Computed values

## perovskite BaZrO3 with 2 Er substituting for Zr and 1 O vacancy per 8 formula units, most favourable arrangement found, vanishing stress tensor, Pmm2, pseudocubic setting with a ≤ b ≤ c
LDA results
remark: not checked against measurements; the cell is polar, so this may be a frozen ferroelectric's response; includes local shifts around the defects
ionic polarization P_ion (nominal charges): 2.4 μC/cm2

## rutile TiO2 with 2 Ti replaced by W, plus 1 Ti vacancy, per 16 formula units, energetically lowest arrangement found, zero-stress geometry, Fmm2, a_rutile ≤ b_rutile (ideal rutile cell)
PBEsol results
remark: not checked against measurements; functionals disagree on whether it's polar; the cell is polar, so this may be a frozen ferroelectric's response; undoped rutile TiO2 comes out much too soft; includes local shifts around the defects
ionic polarization P_ion (nominal charges): 4.4 μC/cm2